Simulation summary

## acac-release step SiHOC(CH₃)(CHC(CH₃)(O))* ⟶ acac* + SiH* at the Ru(10-15) surface, acac: acetylacetonate
optB88-vdW//rev-vdW-DF2 results
remark: the same calculation in rev-vdW-DF2 missed its lab check; a bond is so stretched that an adsorbate may be little more than its pieces; the saddle has no imaginary mode on a rigid slab; a lower path, on which other bonds change too, may exist; the barrier may be far too high, as the path may not begin at the reactant's lowest pose; the saddle is mainly another motion than the bond's breaking
transition-state energy relative to the adsorbed reactant: 1.13 eV

## reaction MoCp(CO)* → Mo(CO)* + (Cp)* on Mo(321)
optB88-vdW//rev-vdW-DF2 results
remark: the same calculation in rev-vdW-DF2 missed its lab check; the barrier may be far too high, as the path may not begin at the reactant's lowest pose; DFT didn't follow the whole path
transition-state energy relative to the adsorbed reactant: 0.98 eV

## OH_ads → H_ads + O_ads on O-precovered Rh(111), with 9.9 × 10^14 O atoms/cm² already on the surface, 1.01 nm² cell
optB88-vdW//rev-vdW-DF2 results
remark: the same calculation in rev-vdW-DF2 missed its lab check on clean surfaces' barriers; the layer rearranges into a higher form than its reference, and a lower one may exist; the search may have missed a lower arrangement of the layer
transition-state energy relative to the adsorbed reactant: 1.43 eV
transition-state energy relative to that on the clean surface, both referenced to the gas phase: 1.24 eV

## the reaction HCl* → Cl* + H* on Ir(111) precovered with 6.8 Cl per nm², 1.03 nm² cell
r2SCAN+rVV10//rev-vdW-DF2 results
remark: the same calculation in rev-vdW-DF2 missed its lab check on clean surfaces' barriers; an adsorbed state may be short-lived
transition-state energy relative to the adsorbed reactant: 0.02 eV